Calculated properties

Calculations on the reaction Rh(EtCp)(chd)* → Rh(chd)* + (EtCp)* on Rh(211) precovered with 7.9 NH per nm² (1.78 nm² cell, chd: 1,3-cyclohexadiene) with optB88-vdW//rev-vdW-DF2 (remark: the same calculation in rev-vdW-DF2 missed its lab check on clean surfaces' barriers; only an estimate, as no saddle converged; it binds differently on the clean surface; the clean surface's value is doubtful) yield an energy of the transition state less that on the clean surface, both relative to the gas of 3.77 eV.